With r2SCAN, we obtain for a neutral Mg vacancy defect in MgCoF$_{5}$ (magnesium cobalt fluoride) (#15) (28 atoms/cell) (remark: not the ground state) an average outward breathing displacement of the defect's nearest neighbours of 0.170 Å and a maximum host-atom displacement of 0.392 Å.

Calculations on a (110)-oriented slab of Ti-Au-Zn compound TiAuZn$_{2}$ (around 9 angstroms thick, outermost zinc swapped out for cadmium) with r2SCAN yield a WF of 4.51 eV.

Calculations on As1 Ba1 Hf1 O8 P1 (#8) with LAK yield a calculated E$_{g}$ of 5.22 eV.

With r²SCAN+D3(BJ), we obtain for a neutral Pt vacancy defect in La1 O6 Pt1 Sb1 (#149) (54 atoms/cell) a total magnetic moment per cell of 4 μ_B and a largest on-site spin moment of 0.348 μ_B.

With GAM, we obtain for a H_i[0] center in Ba6AgN (R-3) (supercell of 32 atoms) a density of states within about 0.4 eV of the Fermi energy of 1.081 states/eV per atom.

Calculations on the (11-20) surface of Y2TeSe (P63/mmc) (4.1 Å film) with HSE06 yield a WF of 3.57 eV.

With HSE06, we obtain for the (1 0 1) facet of Ta-Nb-Mn compound TaNb$_{4}$Mn$_{5}$ (#123) (thickness t = 11.9 Å) a density of states within about 0.2 eV of the Fermi energy of 0.350 states/eV per atom.

Calculations on Cd substituting for Zn in Ba-Sr-Zn compound BaSr$_{2}$Zn (#12) (1 of 8 replaced) with PBEsol yield a substitution energy E$_{sub}$ of -0.31 eV.

Calculations on the (1 0 0) facet of Ag1 As1 Li2 S4 (#121) (thickness t = 13.9 Å) with PBEsol yield a calculated E$_{g}$ of 1.05 eV.

With PBEsol, we obtain for a neutral Zn vacancy defect (site 2 of 3) in Mg-Au-Zn compound MgAu$_{6}$Zn$_{5}$ (#12) (24 atoms/cell) (remark: doubtful) a density of states within about 0.4 eV of the Fermi energy of 0.250 states/eV per atom.

Calculations on Sn substituting for Tl in Cu$_{2}$TlInS$_{4}$ (copper thallium indium sulfide) (#82) (1 of 4 replaced) with r²SCAN50 yield a calculated largest eigenvalue gap in the neighborhood of the Fermi level of 1.538 eV and a calculated highest occupied to lowest unoccupied eigenvalue gap of 0.000 eV.

With HISS, we obtain for Sb substituting for Sn in ScAgSn (P63mc) (1 in 12) a density of states within about 0.4 eV of the Fermi energy of 0.231 states/eV per atom.

Calculations on LiMgPdSn-type CrFeCoGe with r2SCAN (remark: doubtful: it includes the strain energy of another functional's geometry) yield a heat of formation of 0.05 eV atom⁻¹.

Calculations on the (10$\bar{1}$1) facet of Ir-Ni compound Ir$_{2}$Ni$_{3}$ (#166) (thickness t = 9.1 Å) with r2SCAN (remark: doubtful: two programs disagree under PBEsol) yield a net magnetic moment μ of 0.69 μ_B/atom.

Calculations on a neutral Y vacancy defect (3-fold site) in C1 S3 Te3 Y8 (#166) (30-atom cell, chemical potentials of the pure elements) with PBEsol yield a defect formation energy of 2.12 eV.

Calculations on S3 Se1 Sn4 Te4 (#8) with optB88-vdW yield a density of states within about 0.4 eV of the Fermi energy of 0.410 states/eV per atom.

With SCAN+rVV10, we obtain for Al substituting for Cu in 3R-CuCNS (1 of 8 replaced) (remark: doubtful: it includes the strain energy of another functional's geometry) a substitution energy E$_{sub}$ of 1.57 eV.

Calculations on C substituting for N in HfZrN (hafnium zirconium nitride) (#156) (1 of 9 replaced) with WC yield a density of states within about 0.4 eV of the Fermi energy of 0.761 states/eV per atom.

Calculations on a nanosheet of alpha-zirconium diiodide (1-layer) with HSE06+D3 yield an energy of cleavage of 0.19 J m-2.

With SG4, we obtain for the (001) surface of B-Ta2O5 (C2/c) (10.7 Å film) (remark: doubtful: it includes the strain energy of another functional's geometry) a surface energy of 1.66 J m-2.

Calculations on the (010) surface of Y6RhZn5 (Cmmm) (14.8 Å film) with HISS (remark: doubtful: it includes the strain energy of another functional's geometry) yield a surface energy of 1.23 J m-2.

Calculations on Pd8SnAs2 (P-1) with rMS-RPBEl yield a density of states within about 0.4 eV of the Fermi energy of 0.408 states/eV per atom.

With LDA, we obtain for Ga2AlB2P5 (Cm) (remark: doubtful: it includes the strain energy of another functional's geometry) a heat of formation of -0.30 eV atom⁻¹.

With HSE12, we obtain for FeIrO$_{4}$ (iron iridium oxide) (#109) a largest on-site spin moment of 1.896 μ_B.